* CdHg2S3(100) slab [Imm2, #44], slab thickness = 12.4 Å: r2SCAN+rVV10 electron affinity 4.92 eV
* LaTl5Te4 [C2/m], (010) surface, 9.2 Å film: HSE06 electron affinity 3.01 eV